Computed values

## HfZrRh2As2 (P-4m2)
BEEF-vdW results
lowest optical phonon at the zone centre (negative if imaginary): 121.6 cm⁻¹

## ScKTe2 (No. 113)
DFT-HSE06 results
formation energy: -1.20 eV per atom